DFT results

YCuSn (space group P63mc) was studied in DFT-r2SCAN, where its magnetic moment per atom equals 0.00 μB/atom.